Simulation summary

Compound  Symmetry  System  Method  Remark  C-As bond length (most elongated bond of this type) under a tensile strain of 22.5% [angstrom]
gallium arsenide (GaAs)  F4̄3m, cubic  ordered substitutional alloy with C occupying 1/8 of the Ga sites, cell formula Ga₇CAs₈, SG F4̄3m, charge 0, tensile axis [111], other σ_ij = 0  DFT-r2SCAN  the structure may change to another form before the highest stress; run without spin, though a magnetic state lies lower at the highest stress  4.138